Simulation summary

According to PBEsol, neutral interstitial hydrogen in trigonal BaIrPdO$_{6}$ in P312 (supercell size: 27 atoms, reference: pure elements) has a defect formation energy of -1.18 eV.
At the AM05 level, a neutral Mg-on-Zn antisite (next to 1 S and 3 Te) in MgZn2S2Te in P3m1 (54-atom cell, from the pure elements) (remark: doubtful: it includes the strain energy of another functional's geometry) shows a defect formation energy of -0.74 eV.